Relaxed structures from a DFT study of these cases:
- a 2-atom Zn cluster on α-cristobalite SiO2(101) with 2.4 OSiMe3 and 2.4 OH per nm²
- a single Zn adatom on α-cristobalite SiO2(101) with 2.4 OSiMe3 and 2.4 OH per nm²
- a 3-atom Zn cluster on α-cristobalite SiO2(101) with 2.4 OSiMe3 and 2.4 OH per nm²
- a 4-atom Zn cluster on α-cristobalite SiO2(101) with 2.4 OSiMe3 and 2.4 OH per nm²
- a 5-atom Zn cluster on α-cristobalite SiO2(101) with 2.4 OSiMe3 and 2.4 OH per nm²
- a 6-atom Zn cluster on α-cristobalite SiO2(101) with 2.4 OSiMe3 and 2.4 OH per nm²

They can include metastable forms and reference structures, such as a clean host or a free molecule. Learned potentials proposed many of the starting structures, and made any amorphous part.

A slab (C12H48O64Si36Zn4), relaxed in r2SCAN+rVV10 with the first 40 atoms held:
164
Lattice="12.8567 0 0 -2.0524 12.6918 0 0 0 30.6" pbc="T T F"
H 7.08 2.814 2
H 3.353 5.987 2
H -0.375 9.16 2
H 8.755 12.333 2
H 1.73 0.184 2.474
H 10.859 3.357 2.474
H 7.132 6.53 2.474
H 3.405 9.703 2.474
O 5.86 1.102 3.332
O 2.133 4.275 3.332
O 11.262 7.448 3.332
O 7.535 10.621 3.332
Si 6.589 2.542 3.355
Si 2.862 5.715 3.355
Si -0.866 8.888 3.355
Si 8.264 12.061 3.355
Si 2.254 0.294 3.843
O 9.266 0.518 3.774
Si 11.383 3.467 3.843
O 5.539 3.691 3.774
Si 7.656 6.64 3.843
O 1.812 6.864 3.774
Si 3.929 9.813 3.843
O 10.942 10.037 3.774
O 0 2.816 3.898
O 9.129 5.989 3.898
O 5.402 9.162 3.898
O 1.675 12.335 3.898
Si 5.232 0.017 4.345
O 2.383 1.84 4.29
Si 1.505 3.19 4.345
O 11.512 5.013 4.29
Si 10.634 6.363 4.345
O 7.785 8.186 4.29
Si 6.907 9.536 4.345
O 4.058 11.358 4.29
O 7.806 2.577 4.414
O 4.078 5.75 4.414
O 0.351 8.923 4.414
O 9.48 12.096 4.414
Si 9.104 1.724 4.832
Si 5.376 4.892 4.846
Si 1.648 8.069 4.839
O 10.411 2.671 4.864
O 6.681 5.845 4.864
O 2.957 9.015 4.864
Si 10.777 11.235 4.854
O -0.774 12.189 4.864
O 5.283 0.625 5.84
O 10.675 7.005 5.826
O 1.528 3.799 5.851
O 6.923 10.147 5.85
O 8.883 1.126 6.306
O 5.18 4.295 6.332
O 1.432 7.485 6.323
O 10.585 10.641 6.345
O 9.598 5.063 7.192
O 2.131 11.392 7.246
Si 4.842 0.174 7.324
O 0.503 1.868 7.285
Si 10.244 6.542 7.308
O 5.866 8.223 7.268
Si 6.505 9.705 7.348
Si 1.127 3.356 7.353
O 11.1 0.585 7.649
Si 9.604 1.168 7.744
O 7.372 3.762 7.732
O 3.626 6.93 7.685
Si 5.861 4.32 7.798
Si 2.128 7.515 7.777
O -0.111 10.096 7.787
Si -1.622 10.663 7.829
O 3.733 1.205 7.88
O 9.135 7.554 7.899
O 0.016 4.354 7.976
O 5.402 10.713 7.97
Si 8.873 4.07 8.248
O 6.113 0.225 8.315
Si 12.557 0.881 8.288
O 9.683 2.675 8.331
O 2.412 3.416 8.33
O 11.527 6.577 8.28
Si 5.099 7.221 8.282
O 7.776 9.749 8.339
Si 1.387 10.415 8.309
O 5.909 5.828 8.389
O 2.195 9.015 8.388
O -1.563 12.172 8.415
O 8.734 0.238 8.719
Si 3.642 2.498 8.846
O 4.998 3.376 8.775
O 1.268 6.571 8.751
O 10.347 9.733 8.805
Si -0.095 5.711 8.856
Si 9 8.842 8.876
Si 5.324 12.067 8.858
O 8.921 4.697 9.742
O 12.463 1.501 9.784
O 5.047 7.82 9.789
O 1.424 11.051 9.8
H 12.09 2.382 9.89
H 8.505 5.552 9.888
H 4.657 8.69 9.92
H 1.103 11.95 9.925
O 3.411 1.978 10.348
O -0.323 5.373 10.411
O 8.728 8.325 10.366
H -0.056 8.463 10.394
O 5.171 11.746 10.426
H 7.791 2.209 10.529
H 6.123 1.82 10.948
H 11.145 8.175 10.923
H 10.051 0.343 11.089
H 3.926 4.941 11.143
C -0.669 8.111 11.229
C 7.154 1.78 11.306
H 6.41 9.892 11.325
H 0.956 3.558 11.427
H 6.847 6.045 11.369
H 2.258 6.847 11.408
Si 7.669 0.035 11.709
H 5.293 3.97 11.686
Si -0.149 6.395 11.724
Si 3.233 2.653 11.862
C 4.249 4.216 11.894
Si 8.081 8.124 11.88
C 7.462 12.677 11.97
H 0.906 1.941 12.127
H 8.427 5.63 12.071
C 7.6 6.34 12.107
H -0.515 8.812 12.053
C 6.557 9.165 12.123
H 7.236 2.429 12.182
C 1.419 2.905 12.168
C 1.636 6.485 12.23
H 5.663 8.542 12.177
H 7.826 11.675 12.202
H 2.031 5.527 12.559
H 9.784 0.637 12.806
H 10.622 5.622 12.825
H 4.21 4.711 12.867
H 3.467 0.446 12.963
H 9.684 9.672 12.955
H 3.654 11.954 12.99
C 3.876 1.447 13.12
H 4.962 1.379 13.1
C 11.681 5.656 13.087
H 7.125 6.24 13.088
H 1.744 7.19 13.061
C 9.351 8.647 13.138
H 6.644 9.711 13.064
H 1.25 3.336 13.158
H 10.231 8.006 13.151
C 4.719 12.065 13.197
H 12.005 4.632 13.284
H 5.109 11.086 13.476
H 11.784 6.225 14.014
H 6.88 0.035 14.06
H 3.582 1.768 14.124
H 8.9 8.617 14.134
Zn 2.799 9.432 14.535
Zn 4.764 8.926 16.094
Zn 2.686 7.409 16.154
Zn 2.565 9.819 17.083

A slab (C12H48O64Si36Zn4), relaxed in r2SCAN+rVV10 with the first 40 atoms held:
164
Lattice="12.8567 0 0 -2.0524 12.6918 0 0 0 30.6" pbc="T T F"
H 7.08 2.814 2
H 3.353 5.987 2
H -0.375 9.16 2
H 8.755 12.333 2
H 1.73 0.184 2.474
H 10.859 3.357 2.474
H 7.132 6.53 2.474
H 3.405 9.703 2.474
O 5.86 1.102 3.332
O 2.133 4.275 3.332
O 11.262 7.448 3.332
O 7.535 10.621 3.332
Si 6.589 2.542 3.355
Si 2.862 5.715 3.355
Si -0.866 8.888 3.355
Si 8.264 12.061 3.355
Si 2.254 0.294 3.843
O 9.266 0.518 3.774
Si 11.383 3.467 3.843
O 5.539 3.691 3.774
Si 7.656 6.64 3.843
O 1.812 6.864 3.774
Si 3.929 9.813 3.843
O 10.942 10.037 3.774
O 0 2.816 3.898
O 9.129 5.989 3.898
O 5.402 9.162 3.898
O 1.675 12.335 3.898
Si 5.232 0.017 4.345
O 2.383 1.84 4.29
Si 1.505 3.19 4.345
O 11.512 5.013 4.29
Si 10.634 6.363 4.345
O 7.785 8.186 4.29
Si 6.907 9.536 4.345
O 4.058 11.358 4.29
O 7.806 2.577 4.414
O 4.078 5.75 4.414
O 0.351 8.923 4.414
O 9.48 12.096 4.414
Si 9.104 1.724 4.833
Si 5.376 4.891 4.848
Si 1.649 8.069 4.841
O 10.411 2.672 4.866
O 6.681 5.845 4.866
O 2.957 9.016 4.866
Si 10.778 11.234 4.856
O -0.774 12.189 4.865
O 5.286 0.625 5.84
O 1.53 3.801 5.85
O 10.674 7.006 5.826
O 6.923 10.147 5.851
O 8.882 1.126 6.307
O 5.179 4.295 6.334
O 1.431 7.484 6.325
O 10.587 10.64 6.346
O 9.597 5.066 7.194
O 2.125 11.396 7.248
Si 4.84 0.178 7.325
O 0.502 1.873 7.287
Si 10.241 6.547 7.31
O 5.866 8.225 7.271
Si 1.126 3.361 7.354
Si 6.502 9.709 7.35
O 11.101 0.583 7.649
Si 9.604 1.167 7.744
O 7.373 3.76 7.733
O 3.627 6.925 7.685
Si 5.861 4.319 7.799
Si 2.129 7.513 7.778
O -0.111 10.095 7.791
Si -1.621 10.664 7.832
O 3.732 1.212 7.876
O 9.132 7.559 7.9
O 0.013 4.361 7.972
O 5.398 10.717 7.972
Si 8.874 4.07 8.249
O 6.107 0.226 8.322
Si 12.558 0.882 8.289
O 9.689 2.677 8.326
O 2.411 3.421 8.331
O 11.525 6.583 8.282
Si 5.099 7.22 8.283
O 7.774 9.753 8.34
Si 1.389 10.414 8.311
O 5.913 5.829 8.388
O 2.2 9.015 8.384
O -1.557 12.175 8.413
O 8.731 0.245 8.723
Si 3.64 2.502 8.846
O 4.997 3.379 8.781
O 1.267 6.576 8.757
O 10.348 9.736 8.809
Si -0.097 5.714 8.856
Si 8.999 8.847 8.878
Si 5.322 12.071 8.861
O 8.922 4.695 9.744
O 12.46 1.5 9.786
O 5.046 7.816 9.792
O 1.426 11.049 9.804
H 12.082 2.378 9.893
H 8.48 5.534 9.901
H 4.654 8.685 9.925
H 1.095 11.943 9.934
O 3.405 1.973 10.344
O -0.33 5.367 10.408
O 8.725 8.331 10.368
H -0.006 8.452 10.435
O 5.171 11.747 10.431
H 7.813 2.214 10.542
H 6.142 1.822 10.945
H 11.174 8.192 10.914
H 10.064 0.328 11.069
H 3.915 4.927 11.176
C -0.65 8.102 11.247
C 7.17 1.78 11.311
H 6.389 9.878 11.342
H 0.946 3.532 11.438
H 6.85 6.044 11.385
H 2.255 6.821 11.488
Si 7.683 0.033 11.711
H 5.283 3.952 11.709
Si -0.164 6.373 11.734
Si 3.223 2.631 11.865
C 4.238 4.194 11.919
Si 8.084 8.125 11.884
C 7.478 12.667 11.953
H 0.897 1.907 12.119
H 8.445 5.631 12.053
C 7.617 6.337 12.11
H -0.504 8.789 12.085
C 6.549 9.148 12.135
H 7.246 2.424 12.191
C 1.408 2.871 12.173
H 5.663 8.513 12.188
H 7.835 11.662 12.184
C 1.609 6.436 12.282
H 1.996 5.47 12.599
H 9.812 0.624 12.788
H 10.572 5.618 12.778
H 3.455 0.408 12.934
H 4.197 4.678 12.898
H 9.679 9.684 12.951
H 3.686 11.93 13.022
H 4.955 1.333 13.065
C 3.87 1.405 13.102
C 11.625 5.63 13.063
H 7.163 6.228 13.1
H 1.695 7.118 13.136
H 10.24 8.024 13.146
C 9.355 8.656 13.137
H 6.631 9.69 13.079
H 1.234 3.291 13.167
H 11.931 4.597 13.247
C 4.751 12.07 13.212
H 5.161 11.105 13.507
H 11.718 6.18 14.003
H 6.907 0.06 14.061
H 3.591 1.711 14.114
H 8.909 8.625 14.135
Zn 2.545 9.345 14.412
Zn 3.003 7.597 16.29
Zn 4.271 9.881 16.263
Zn 1.754 9.781 16.86

A slab (C12H48O64Si36Zn4), relaxed in r2SCAN+rVV10 with the first 40 atoms held:
164
Lattice="12.8567 0 0 -2.0524 12.6918 0 0 0 30.6" pbc="T T F"
H 7.08 2.814 2
H 3.353 5.987 2
H -0.375 9.16 2
H 8.755 12.333 2
H 1.73 0.184 2.474
H 10.859 3.357 2.474
H 7.132 6.53 2.474
H 3.405 9.703 2.474
O 5.86 1.102 3.332
O 2.133 4.275 3.332
O 11.262 7.448 3.332
O 7.535 10.621 3.332
Si 6.589 2.542 3.355
Si 2.862 5.715 3.355
Si -0.866 8.888 3.355
Si 8.264 12.061 3.355
Si 2.254 0.294 3.843
O 9.266 0.518 3.774
Si 11.383 3.467 3.843
O 5.539 3.691 3.774
Si 7.656 6.64 3.843
O 1.812 6.864 3.774
Si 3.929 9.813 3.843
O 10.942 10.037 3.774
O 0 2.816 3.898
O 9.129 5.989 3.898
O 5.402 9.162 3.898
O 1.675 12.335 3.898
Si 5.232 0.017 4.345
O 2.383 1.84 4.29
Si 1.505 3.19 4.345
O 11.512 5.013 4.29
Si 10.634 6.363 4.345
O 7.785 8.186 4.29
Si 6.907 9.536 4.345
O 4.058 11.358 4.29
O 7.806 2.577 4.414
O 4.078 5.75 4.414
O 0.351 8.923 4.414
O 9.48 12.096 4.414
Si 9.103 1.724 4.832
Si 5.376 4.891 4.847
Si 1.649 8.066 4.842
O 10.411 2.671 4.866
O 6.681 5.845 4.866
O 2.955 9.017 4.865
Si 10.777 11.236 4.853
O -0.773 12.189 4.866
O 5.286 0.655 5.827
O 1.545 3.806 5.843
O 10.682 6.996 5.832
O 6.91 10.137 5.856
O 8.874 1.127 6.305
O 5.179 4.281 6.328
O 1.444 7.473 6.326
O 10.572 10.645 6.343
O 9.552 5.094 7.208
O 2.102 11.431 7.187
Si 4.824 0.21 7.305
O 0.461 1.905 7.272
Si 1.111 3.383 7.339
Si 10.221 6.564 7.317
O 5.834 8.252 7.318
Si 6.483 9.731 7.365
O 11.078 0.574 7.656
Si 9.59 1.183 7.745
O 7.356 3.735 7.761
Si 5.852 4.32 7.796
O 3.61 6.93 7.764
Si 2.117 7.532 7.791
O -0.126 10.117 7.784
Si -1.636 10.685 7.824
O 3.711 1.237 7.863
O 0.011 4.417 7.915
O 9.125 7.605 7.879
O 5.398 10.765 7.974
O 6.075 0.251 8.318
Si 12.536 0.9 8.273
O 9.705 2.699 8.306
O 2.375 3.432 8.342
Si 8.858 4.073 8.256
O 11.481 6.588 8.324
Si 5.097 7.221 8.327
O 2.195 9.054 8.346
Si 1.383 10.445 8.251
O 5.935 5.836 8.354
O 7.76 9.783 8.351
O -1.56 12.202 8.392
O 8.699 0.298 8.74
Si 3.614 2.521 8.844
O 4.965 3.407 8.786
O 1.221 6.641 8.787
O 10.339 9.771 8.819
Si -0.112 5.73 8.852
Si 8.989 8.876 8.876
Si 5.296 12.111 8.868
O 1.456 11.106 9.739
O 12.45 1.512 9.772
O 8.914 4.681 9.759
H 12.071 2.389 9.892
O 5.116 7.756 9.852
H 1.058 11.971 9.893
H 8.372 5.45 9.961
H 4.458 8.39 10.184
O 3.37 1.98 10.339
O -0.31 5.281 10.383
O 8.741 8.349 10.367
O 5.128 11.82 10.441
H 7.628 2.288 10.547
H -0.071 8.322 10.689
H 11.053 8.031 10.881
H 5.984 1.842 10.997
H 9.941 0.697 11.105
H 6.659 6.149 11.113
H 6.349 9.863 11.146
H 3.619 4.966 11.165
C 7.021 1.838 11.336
C -0.834 7.914 11.361
H 0.805 3.43 11.477
Zn 2.72 9.55 11.623
Si 7.616 0.114 11.724
H 5.074 4.113 11.68
Si -0.402 6.157 11.801
Si 7.992 8.119 11.831
Zn -1.465 11.634 11.793
C 9.468 0.163 11.932
Si 3.127 2.629 11.857
C 4.015 4.264 11.904
C 7.338 6.378 11.939
H 0.841 1.756 12.029
H 8.109 5.609 12.007
H 2.02 6.606 12.004
H 7.869 11.864 11.986
C 6.605 9.329 12.061
H 7.098 2.491 12.21
C 1.3 2.74 12.162
H 10.233 5.218 12.318
H -0.834 8.532 12.265
H 5.7 8.82 12.4
C 1.239 6.228 12.669
C 11.196 5.257 12.829
H 6.878 10.066 12.817
H 3.523 0.418 12.86
H 9.725 0.692 12.855
H 3.943 4.742 12.883
H 6.738 6.304 12.852
H 11.529 4.226 12.977
Zn 0.69 10.608 12.972
C 3.829 1.443 13.103
H 4.916 1.464 13.149
H 1.566 5.27 13.07
H 9.677 9.416 13.083
H 3.657 11.989 13.081
H 1.1 3.063 13.187
H 10.031 7.688 13.225
C 9.229 8.422 13.189
C 4.73 12.12 13.24
H 1.161 6.932 13.504
H 5.141 11.152 13.525
H 11.053 5.704 13.815
H 6.908 0.109 14.087
H 3.443 1.666 14.101
H 8.71 8.402 14.151
Zn -1.351 11.386 14.458

A slab (C12H48O64Si36Zn4), relaxed in r2SCAN+rVV10 with the first 40 atoms held:
164
Lattice="12.8567 0 0 -2.0524 12.6918 0 0 0 30.6" pbc="T T F"
H 7.08 2.814 2
H 3.353 5.987 2
H -0.375 9.16 2
H 8.755 12.333 2
H 1.73 0.184 2.474
H 10.859 3.357 2.474
H 7.132 6.53 2.474
H 3.405 9.703 2.474
O 5.86 1.102 3.332
O 2.133 4.275 3.332
O 11.262 7.448 3.332
O 7.535 10.621 3.332
Si 6.589 2.542 3.355
Si 2.862 5.715 3.355
Si -0.866 8.888 3.355
Si 8.264 12.061 3.355
Si 2.254 0.294 3.843
O 9.266 0.518 3.774
Si 11.383 3.467 3.843
O 5.539 3.691 3.774
Si 7.656 6.64 3.843
O 1.812 6.864 3.774
Si 3.929 9.813 3.843
O 10.942 10.037 3.774
O 0 2.816 3.898
O 9.129 5.989 3.898
O 5.402 9.162 3.898
O 1.675 12.335 3.898
Si 5.232 0.017 4.345
O 2.383 1.84 4.29
Si 1.505 3.19 4.345
O 11.512 5.013 4.29
Si 10.634 6.363 4.345
O 7.785 8.186 4.29
Si 6.907 9.536 4.345
O 4.058 11.358 4.29
O 7.806 2.577 4.414
O 4.078 5.75 4.414
O 0.351 8.923 4.414
O 9.48 12.096 4.414
Si 9.104 1.722 4.834
Si 5.377 4.893 4.846
Si 1.648 8.069 4.84
O 10.41 2.671 4.865
O 6.681 5.846 4.864
O 2.957 9.016 4.864
Si 10.778 11.234 4.856
O -0.775 12.191 4.864
O 5.275 0.634 5.835
O 10.677 7.006 5.825
O 6.934 10.154 5.845
O 1.518 3.791 5.854
O 8.884 1.119 6.307
O 5.188 4.299 6.333
O 1.431 7.487 6.325
O 10.588 10.642 6.348
O 9.619 5.07 7.208
O 2.103 11.42 7.249
Si 4.831 0.196 7.322
O 0.488 1.895 7.341
Si 10.249 6.556 7.314
O 5.862 8.236 7.254
Si 6.501 9.717 7.339
Si 1.124 3.38 7.368
O 11.098 0.572 7.655
Si 9.602 1.162 7.747
O 7.385 3.782 7.735
O 3.628 6.936 7.678
Si 5.873 4.336 7.796
Si 2.134 7.534 7.775
O -0.115 10.092 7.799
Si -1.625 10.662 7.835
O 3.731 1.235 7.878
O 9.13 7.566 7.891
O 5.396 10.734 7.94
O 0.028 4.398 7.983
O 6.107 0.244 8.304
Si 12.545 0.875 8.311
O 9.697 2.674 8.317
O 2.421 3.448 8.327
Si 8.89 4.07 8.254
O 11.531 6.612 8.286
Si 5.099 7.235 8.272
O 7.764 9.756 8.338
Si 1.383 10.427 8.312
O 5.917 5.847 8.382
O 2.215 9.04 8.366
O -1.557 12.174 8.417
O 8.723 0.251 8.734
Si 3.648 2.529 8.844
O 5.01 3.395 8.776
O 1.272 6.616 8.77
O 10.335 9.742 8.811
Si 5.311 12.076 8.845
Si -0.088 5.751 8.867
Si 8.989 8.848 8.875
O 12.427 1.452 9.825
O 8.948 4.674 9.755
O 5.05 7.843 9.776
O 1.422 11.05 9.808
H 8.449 5.474 9.945
H 4.645 8.706 9.906
H 12.068 2.336 9.95
H 1.061 11.931 9.952
O 3.416 2.017 10.349
O -0.316 5.407 10.418
O 8.709 8.33 10.363
O 5.128 11.715 10.399
H 7.663 2.163 10.608
H -0.078 8.505 10.561
H 5.971 1.771 10.923
H 11.083 8.147 10.893
H 3.872 5.025 11.095
H 6.711 6.04 11.11
H 9.871 0.416 11.256
C 6.979 1.722 11.338
H 0.995 3.717 11.34
C -0.768 8.097 11.306
H 6.387 9.877 11.277
H 5.263 4.083 11.634
H 2.182 6.85 11.6
Si 5.437 12.667 11.739
Si 3.216 2.739 11.84
C 4.216 4.31 11.847
Si -0.237 6.379 11.777
Si 7.989 8.049 11.83
C 7.396 6.286 11.927
H 0.868 2.068 11.955
H 8.193 5.542 11.972
C 1.399 3.016 12.072
C 6.537 9.181 12.102
C 7.267 12.689 12.101
H 7.013 2.355 12.229
H 5.617 8.606 12.22
H -0.728 8.765 12.172
H 7.674 11.7 12.311
C 1.511 6.523 12.399
H 10.507 5.437 12.654
H 4.172 4.809 12.817
H 1.906 5.6 12.818
H 6.816 6.186 12.849
H 3.401 11.82 12.835
Zn 10.802 12.171 12.785
H 3.377 0.574 13.02
H 9.522 0.628 12.972
C 11.532 5.523 13.02
H 6.689 9.765 13.011
H 4.908 1.451 13.124
C 3.825 1.564 13.14
H 1.181 3.398 13.073
H 9.643 9.384 13.069
C 4.449 11.919 13.124
H 11.903 4.509 13.19
H 1.543 7.287 13.182
H 10.076 7.679 13.155
C 9.239 8.373 13.164
H 4.819 10.922 13.366
H 11.513 6.038 13.983
H 4.494 12.526 14.031
H 3.542 1.927 14.132
H 8.754 8.304 14.142
Zn -0.603 11.036 14.646
Zn 0.614 0.771 14.978
Zn 9.743 11.485 15.079

A slab (C12H48O64Si36Zn4), relaxed in PBEsol with the first 40 atoms held:
164
Lattice="12.8567 0 0 -2.0524 12.6918 0 0 0 30.6" pbc="T T F"
H 7.08 2.814 2
H 3.353 5.987 2
H -0.375 9.16 2
H 8.755 12.333 2
H 1.73 0.184 2.474
H 10.859 3.357 2.474
H 7.132 6.53 2.474
H 3.405 9.703 2.474
O 5.86 1.102 3.332
O 2.133 4.275 3.332
O 11.262 7.448 3.332
O 7.535 10.621 3.332
Si 6.589 2.542 3.355
Si 2.862 5.715 3.355
Si -0.866 8.888 3.355
Si 8.264 12.061 3.355
Si 2.254 0.294 3.843
O 9.266 0.518 3.774
Si 11.383 3.467 3.843
O 5.539 3.691 3.774
Si 7.656 6.64 3.843
O 1.812 6.864 3.774
Si 3.929 9.813 3.843
O 10.942 10.037 3.774
O 0 2.816 3.898
O 9.129 5.989 3.898
O 5.402 9.162 3.898
O 1.675 12.335 3.898
Si 5.232 0.017 4.345
O 2.383 1.84 4.29
Si 1.505 3.19 4.345
O 11.512 5.013 4.29
Si 10.634 6.363 4.345
O 7.785 8.186 4.29
Si 6.907 9.536 4.345
O 4.058 11.358 4.29
O 7.806 2.577 4.414
O 4.078 5.75 4.414
O 0.351 8.923 4.414
O 9.48 12.096 4.414
Si 9.106 1.72 4.848
Si 1.65 8.068 4.85
O 10.417 2.671 4.883
Si 5.379 4.891 4.86
O 6.688 5.846 4.882
O 2.964 9.016 4.882
Si 10.78 11.234 4.866
O -0.768 12.192 4.881
O 5.293 0.632 5.848
O 10.679 6.993 5.842
O 1.512 3.791 5.866
O 6.949 10.148 5.857
O 8.874 1.122 6.332
O 1.414 7.491 6.342
O 5.18 4.3 6.358
O 10.587 10.644 6.366
Si 4.863 0.181 7.345
O 9.65 5.046 7.257
Si 10.276 6.54 7.346
O 5.906 8.206 7.271
O 2.138 11.4 7.251
O 0.506 1.878 7.358
Si 1.14 3.369 7.393
Si 6.535 9.698 7.361
O 3.644 6.934 7.641
O 11.105 0.565 7.653
O 7.39 3.779 7.743
Si 9.603 1.153 7.776
Si 5.872 4.331 7.828
Si 2.148 7.532 7.785
O -0.095 10.095 7.799
O 3.753 1.209 7.923
O 9.148 7.539 7.943
Si -1.61 10.665 7.854
O 0.041 4.373 8.048
O 5.415 10.703 7.972
O 6.136 0.223 8.346
Si 12.545 0.875 8.34
O 2.451 3.442 8.342
Si 8.887 4.062 8.304
O 11.568 6.611 8.315
Si 5.099 7.233 8.292
Si 1.403 10.428 8.332
O 9.696 2.659 8.38
O 5.91 5.837 8.443
O 2.234 9.033 8.405
O 7.801 9.748 8.369
O -1.549 12.172 8.461
O 8.751 0.226 8.785
O 5.033 3.377 8.83
O 1.317 6.597 8.802
O 10.376 9.727 8.846
Si 3.662 2.51 8.891
Si -0.057 5.745 8.921
Si 9.023 8.834 8.922
Si 5.338 12.041 8.894
O 8.916 4.647 9.82
O 4.993 7.859 9.791
O 1.439 11.062 9.831
O 12.401 1.462 9.854
H 12.021 2.353 9.941
H 4.619 8.754 9.87
H 1.109 11.97 9.943
H 8.484 5.5 9.993
O 3.404 1.992 10.396
O 8.763 8.334 10.426
O 5.158 11.643 10.448
O -0.28 5.439 10.491
H 0.145 8.587 10.593
H 7.703 2.104 10.883
H 11.284 8.267 10.941
H 5.99 1.673 11.113
C -0.554 8.19 11.347
H 9.918 0.206 11.433
H 0.987 3.701 11.487
H 4.032 4.858 11.495
H 2.371 6.769 11.483
H 6.431 9.851 11.545
C 6.994 1.599 11.559
H 7.056 5.925 11.594
Si -0.067 6.457 11.82
Si 5.446 12.521 11.854
H 0.775 2.006 11.99
Si 3.167 2.56 11.956
Si 8.177 8.113 11.97
H 5.715 8.302 12.031
H 5.32 3.766 12.06
H 8.745 5.644 12.123
C 1.358 2.925 12.175
C 4.265 4.047 12.203
C 7.866 6.294 12.247
H -0.486 8.857 12.222
C 6.554 8.988 12.215
C 1.724 6.501 12.333
C 7.268 12.504 12.271
H 6.993 2.16 12.508
H 7.641 11.5 12.523
H 2.075 5.547 12.75
H 3.091 0.261 12.896
H 10.682 5.729 12.94
H 3.382 11.59 12.863
H 9.7 9.808 12.986
H 9.497 0.463 13.144
H 4.709 0.982 13.122
C 3.631 1.194 13.13
H 1.854 7.278 13.105
H 1.158 3.249 13.21
H 4.157 4.454 13.222
C 11.755 5.724 13.185
H 10.353 8.166 13.205
C 9.427 8.758 13.192
C 4.431 11.693 13.179
H 7.508 6.166 13.283
H 6.491 9.346 13.256
H 12.055 4.679 13.366
H 4.819 10.685 13.388
Zn 10.503 12.604 13.783
H -0.964 6.283 14.125
H 4.453 12.269 14.118
H 3.349 1.48 14.158
H 8.988 8.724 14.204
Zn -0.812 11.324 15.456
Zn 0.468 1.048 16.006
Zn 9.561 11.776 16.071
